Calculated properties

crystal  space group  system  theory  result
TeSe2  C2, monoclinic  -1.6% uniaxial strain along [010]  HSE06+D3  lattice constant a 8.069 Å; lattice constant b 4.307 Å; lattice constant c 5.218 Å; density 5.232 g/cm³; mean distance to the nearest neighbour 2.444 Å; shortest distance from Se to its first shell of neighbours 2.382 Å
MgLuCu3Ag  R3m  -  WC  density of states within about 0.2 eV of the Fermi level 0.497 states/eV per atom
Ca6SiGeO2  Fm-3m, cubic  -  LDA  formation energy -1.75 eV per atom
LiTiZnGa  Pmmm, orthorhombic  on the lattice of MgTiZnGa  vdW-DF-cx  density of states within about 0.2 eV of the Fermi level 0.626 states/eV per atom; mean Fermi velocity 3.539 10⁵ m/s
Mg2HgN2  C2/m, monoclinic  -  r2SCAN+rVV10  volume 14.7 Å³ per atom
Cu3Al  Imm2  -  PET-OMat-S (machine-learned potential)  volume 12.5 Å³ per atom
SrLa2TiO6  R-3  -  PBEsol  elastic constant C13 41.15 GPa; elastic constant C33 169.5 GPa; elastic constant C44 35.24 GPa; Poisson's ratio (Hill average) 0.301; longitudinal speed of sound in a polycrystal 5.358 km/s; transverse speed of sound in a polycrystal 2.858 km/s
Hf4PdAg  Cmmm, orthorhombic  -  HSE06  lowest optical phonon at the zone centre (negative if imaginary) 29.63 cm⁻¹